DFT results

Within detailed balance with unit sticking on optB88-vdW//rev-vdW-DF2, SiBrI<sub>3</sub> surface species on a Mo<sub>3</sub>Si(110) slab with silicon termination (remark: the same calculation in rev-vdW-DF2 missed its lab check on binding energies) is found to have a log10 k<sub>des</sub>(200 °C) in s⁻¹ of -8.2, a log10 k<sub>des</sub>(300 °C) in s⁻¹ of -3.8 and a log10 k<sub>des</sub>(400 °C) in s⁻¹ of -0.7.
a freestanding (010)-oriented monoclinic Hf<sub>0.5</sub>Zr<sub>0.5</sub>O<sub>2</sub> (P21/c) thin film with a thickness of 6 cation layers (Hf and Zr in alternate planes, with 1 NH3 taken up on each face per 27 Å² cell) was studied in one-shot HSE06 on r2SCAN+rVV10 orbitals and geometries (remark: not checked against measurements), where its surface formation energy (mean of both faces, relative to the crystal and free NH3 at 0 K) equals 1.0 J/m^2, its excess energy over the bulk monoclinic (P21/c) polymorph and free NH<sub>3</sub> molecules at 0 K equals 278.2 meV per cation and its energy of adsorption on the initially bare film, per NH<sub>3</sub> (negative when energetically favoured) equals -0.578 eV.